Computed values

At the PBEsol level, the ZrMnP(010) surface (Pnma, No. 62) (7.2 Å film) shows a calculated electronic band gap of 0.00 eV.
According to PBEsol+U, the V2AgO6(110) surface (P-1, No. 2) (9.9 Å film) has an E_vac − E_VBM of 6.60 eV.
At the r2SCAN+rVV10 level, an atomically thin sheet of AsSe2 (C2/m, No. 12) (5 layers) shows an electron affinity of 4.39 eV.
According to HSE03, TiNb2Si5Ge (C2, No. 5) has a mean density of states in a window of roughly ±0.4 eV centred on E_F of 0.241 states/eV per atom and an E_mix (ref. TiNb2Ge6 and TiNb2Si6, both C222) of 10.18 meV/atom.
According to PBEsol, a thin film exposing the (110) face of Cu8Sb (about 11 Å thick, with Mn for the outermost Cu) has a net spin moment of 1.21 μ_B/atom.
At the PET-OMat-S (machine-learned potential) level, a neutral H vacancy (site 2 of 2) in Mg2CoH5 (P4/nmm) (32-atom cell, from the pure elements) shows an E_form of 0.89 eV.
At the rSCAN level, Re_Zn (site 1 of 3) in 6H-ZnS (P63mc, No. 186) (1 in 18) shows a total magnetization of the cell of 1 μ_B and a maximum local spin moment of 0.567 μ_B.
According to TM, the CaZnAs(010) surface (C2/m, No. 12) (6.3 Å film) has an electron affinity of 3.35 eV.
According to HISS, the SrS3(010) surface (Aea2, No. 41) (12.1 Å film) has an E_vac − E_VBM of 5.86 eV.
At the PBEsol+DMFT level, Na substituting for Sr in infinite-layer SrCuO2 (P4/mmm) (1 in 8) shows a largest lasting magnetic moment of any d shell in the paramagnetic regime of 0.290 μ_B and a largest instantaneous d-shell moment m_inst of 0.824 μ_B.
At the WC level, InAlGa4PAs5 (Cm, No. 8) shows an E_mix (ref. InAl5PAs5 and InGa5PAs5, both Cm) of -0.217 meV/atom.
At the DD-RSH-CAM level, neutral V_Ti (site 1 of 2) in HfTi2O6 (Cm, No. 8) (36-atom cell) (remark: doubtful) shows a calculated largest gap near E_F of 2.808 eV.